## Si [Fd3̄m], Tl on Si's site at the Lomer edge dislocation, Burgers vector 1/2⟨110⟩, line along ⟨110⟩, glide plane (001), core structure: 5/7 ring, one defect per 15.4 Å of line
dielectric-dependent r2SCAN hybrid on r2SCAN geometries results
remark: the same calculation in r2SCAN missed its lab check; the crystal between the cell's cores is strongly sheared
binding energy to the dislocation in charge state -1 (positive = attractive): 1.58 eV

## Ge [Fd3̄m], W on Ge's site at the 30° Shockley partial, Burgers vector 1/6⟨112⟩, line along ⟨110⟩, glide plane (111), core structure: glide set, with its core atoms paired along the line, one defect per 16.1 Å of line
HSE06 on r2SCAN geometries results
remark: the same calculation in r2SCAN missed its lab check in Si; an electronic state is unsure
defect–dislocation binding energy at E_F = E_V + 0.11 eV, positive for attraction: 0.28 eV
defect–dislocation binding energy at E_F = E_V + 0.61 eV, positive for attraction: 0.46 eV

## InP [F4̄3m], In on P's site at the P core of the 30° Shockley partial, Burgers vector 1/6⟨112⟩, line along ⟨110⟩, glide plane (111), core structure: glide set, with its core atoms paired along the line, one defect per 16.7 Å of line
HSE06 on r2SCAN geometries results
remark: the same calculation in r2SCAN missed its lab check in Si
defect–dislocation binding energy at E_F = E_V + 0.55 eV, positive for attraction: 1.38 eV
defect–dislocation binding energy at E_F = E_V + 1.29 eV, positive for attraction: 1.49 eV

## Au [Fm-3m], Ga on Au's site at the 1/2⟨110⟩ 60° dislocation, Burgers vector 1/2⟨110⟩, line along ⟨110⟩, glide plane (111), one defect per 8.7 Å of line
RPBE on PBEsol geometries results
remark: the same calculation in r2SCAN missed its lab check in other metals
defect–dislocation binding energy, positive for attraction: 0.10 eV

## AlAs [F4̄3m], Al vacancy at the As core of the 30° Shockley partial, Burgers vector 1/6⟨112⟩, line along ⟨110⟩, glide plane (111), core structure: glide set, with its core atoms paired along the line, one defect per 16.1 Å of line
dielectric-dependent r2SCAN hybrid on r2SCAN geometries results
remark: the same calculation in r2SCAN missed its lab check in Si; includes the potential of a charged line, which depends on the cell
binding energy to the dislocation in charge state -2 (positive = attractive): 1.32 eV

## SiC [F4̄3m], interstitial Si at the Si core of the 90° Shockley partial, Burgers vector 1/6⟨112⟩, line along ⟨110⟩, glide plane (111), core structure: glide set, with the double-period reconstruction, one defect per 12.3 Å of line
HSE06 on r2SCAN geometries results
remark: the same calculation in r2SCAN missed its lab check in Si; the core shifts or is rebuilt, so it depends on the defects' spacing; an electronic state is unsure
defect–dislocation interaction energy at E_F = E_g/2 above the VBM, attraction counted as positive, charge +2 at the core and +3 in bulk: 3.26 eV
binding energy to the dislocation in charge state +2 (positive = attractive): 3.89 eV
binding energy to the dislocation in charge state 0 (positive = attractive): 4.26 eV

## GaAs [F-43m], Si on As's site at the Ga core of the perfect 60° dislocation, Burgers vector 1/2⟨110⟩, line along ⟨110⟩, glide plane (111), core structure: glide set, with a 5/7 ring and a single period, one defect per 16.0 Å of line
dielectric-dependent r2SCAN hybrid on r2SCAN geometries results
remark: the same calculation in r2SCAN missed its lab check in Si; includes the potential of a charged line, which depends on the cell
binding energy to the dislocation in charge state -1 (positive = attractive): 0.38 eV

## GaP [F4̄3m], As on Ga's site at the perfect screw dislocation, Burgers vector 1/2⟨110⟩, line along ⟨110⟩, core structure: glide set, reconstructed with a double period, one defect per 15.4 Å of line
r²SCAN results
remark: this method missed its lab check in Si
defect–dislocation interaction energy at E_F = E_g/2 above the VBM, attraction counted as positive, charge 0 at the core and +1 in bulk: 1.53 eV
binding energy to the dislocation in charge state +2 (positive = attractive): 1.50 eV
binding energy to the dislocation in charge state +1 (positive = attractive): 1.28 eV
binding energy to the dislocation in charge state 0 (positive = attractive): 1.47 eV
binding energy to the dislocation in charge state -1 (positive = attractive): 2.21 eV

## AlN [P63mc], interstitial Be at the threading mixed (a+c) dislocation, Burgers vector 1/3⟨11-23⟩, line along [0001], glide plane (1-100), lowest core structure found, one defect per 10.0 Å of line
HSE06 on r2SCAN geometries results
remark: the same calculation in r2SCAN missed its lab check in Si; the core shifts or is rebuilt, so it depends on the defects' spacing; may not be converged with the cell's size
defect–dislocation interaction energy at E_F = E_g/2 above the VBM, attraction counted as positive, charge 0 at the core and +2 in bulk: 4.10 eV
binding energy to the dislocation in charge state +2 (positive = attractive): 3.47 eV
binding energy to the dislocation in charge state 0 (positive = attractive): 6.51 eV

## GaN [P6₃mc], Sc on Ga's site at the threading screw (c-type) dislocation, screw dislocation, b = [0001], line parallel to b, lowest-energy core configuration found, 1 defect per 10.4 Å of dislocation length
dielectric-dependent r2SCAN hybrid on r2SCAN geometries results
remark: the same calculation in r2SCAN missed its lab check in Si
binding energy to the dislocation in charge state 0 (positive = attractive): 0.92 eV

## AlSb [F4̄3m], Sb vacancy at the Sb core of the 30° Shockley partial, Burgers vector 1/6⟨112⟩, line along ⟨110⟩, glide plane (111), core structure: glide set, with its core atoms paired along the line, one defect per 17.5 Å of line
r²SCAN results
remark: this method missed its lab check in Si; includes the potential of a charged line, which depends on the cell
binding energy to the dislocation in charge state -1 (positive = attractive): 1.80 eV
binding energy to the dislocation in charge state +1 (positive = attractive): 1.15 eV

## BAs [F4̄3m], Ge on B's site at the B core of the 90° Shockley partial, Burgers vector 1/6⟨112⟩, line along ⟨110⟩, glide plane (111), core structure: glide set, with the double-period reconstruction, one defect per 13.5 Å of line
HSE06 on r2SCAN geometries results
remark: the same calculation in r2SCAN missed its lab check in Si; includes the potential of a charged line, which depends on the cell
defect–dislocation binding energy at E_F = E_V + 0.13 eV, positive for attraction: 1.62 eV
defect–dislocation binding energy at E_F = E_V + 0.98 eV, positive for attraction: 1.62 eV

## GaSb [F4̄3m], C on Sb's site at the Ga core of the 90° Shockley partial, Burgers vector 1/6⟨112⟩, line along ⟨110⟩, glide plane (111), core structure: glide set, with the double-period reconstruction, one defect per 17.3 Å of line
HSE06 on r2SCAN geometries results
remark: the same calculation in r2SCAN missed its lab check in Si; includes the potential of a charged line, which depends on the cell; an electronic state is unsure
binding energy to the dislocation in charge state -1 (positive = attractive): 0.21 eV